formula, symmetry, system, method, remark, result
ordered Mg0.75Cd0.25Se, P-43m, -, r2SCAN+rVV10, -, crystal density 3.91 g/cm³; ΔE vs. competing phases 19 meV per atom; energy of cohesion 3.47 eV per atom
MoO3-II, P21/m, -, r2SCAN+U, -, shear elastic modulus 39 GPa; elastic modulus (E) 90 GPa
Ta3Ru8Al5, I4/mmm, "neutral point defect V_{Ta}, in the tantalum-rich limit", DFT-r2SCAN, -, E_form 5.44 eV
CsNO3, P31, (11-21) surface, r2SCAN+rVV10, -, specific surface energy 0.32 J/m2
Fe3AlSi5, Cmm2, "(010)-oriented surface, NSP calculation", DFT-r2SCAN, -, specific surface energy 2.16 J/m2
ThRu, Cmcm, -, DFT-r2SCAN, -, shear elastic modulus 32 GPa; elastic modulus (E) 89 GPa
Zn6PtO8, Pnnm, -, DFT-HSE06, -, theoretical smallest valence-to-conduction band separation at the same k-point 2.57 eV; theoretical SOC-corrected band gap 2.43 eV; crystal density 6.84 g/cm³; ΔE vs. competing phases 16 meV per atom
lambda-SmBO3, -, "ion: Cu, by: interstitial, directions: 1", "a search for hops corrected in HSE06 (with a learned potential, which alone relaxed some or all structures)", -, HSE06 migration barrier of interstitial Cu along the lowest-energy path 1.38 eV
Al7O9, P2_1/m, -, DFT-r2SCAN, -, E_form -3.02 eV per atom
BaTiTeO6, P312, -, DFT-r2SCAN, -, E_form -2.48 eV per atom
CaLa4CeNb6O24, P-1, -, DFT-r2SCAN, -, crystal density 5.69 g/cm³; ΔE vs. competing phases 12 meV per atom; energy of cohesion 6.93 eV per atom
Tl2ZnCl4, Pnma, (101)-oriented surface, r2SCAN+rVV10, -, specific surface energy 0.23 J/m2
CuMg24Cd6GaS32, P-43m, -, r2SCANh, -, theoretical SOC-corrected band gap 2.09 eV; crystal density 2.75 g/cm³; ΔE vs. competing phases 39 meV per atom
Chevrel-phase UMo6S8, -, -, DFT-r2SCAN, -, magnetic moment per atom 0.00 μB per atom
Ag2CdSiTe3Se, Cm, -, HSE06+D3, -, theoretical VBM–CBM gap 1.26 eV
LiAlCr2V2O8, Imm2, -, r2SCAN+U, -, average volume per atom 10.0 Å³/atom
LiLa3SnTe3, P2_1/m, (001)-oriented surface, r2SCAN+rVV10, -, specific surface energy 0.28 J/m2
MnNi2Pt3, Cmmm, -, DFT-r2SCAN, -, E_form -0.35 eV per atom
Dy15AsO24, P1, (10-1)-oriented surface, DFT-r2SCAN, -, specific surface energy 1.11 J/m2
YPtAs, P-6m2, (11-22)-oriented surface, DFT-r2SCAN, -, WF 3.98 eV
Sr3Ni4, P-3m1, -, r2SCAN+rVV10, the magnetic order is undecided, magnetic moment per atom 0.06 μB per atom
CsMg2BiTe, Pnma, -, HSE06+D3, -, theoretical smallest valence-to-conduction band separation at the same k-point 1.41 eV; theoretical SOC-corrected band gap 1.00 eV; crystal density 5.17 g/cm³; ΔE vs. competing phases 6 meV per atom
Cs2NaTlF6, Fm-3m, (210)-oriented surface, r2SCAN+rVV10, -, specific surface energy 0.60 J/m2
Ba2Sr4C9, C2/m, -, DFT-r2SCAN, -, magnetic moment per atom 0.00 μB per atom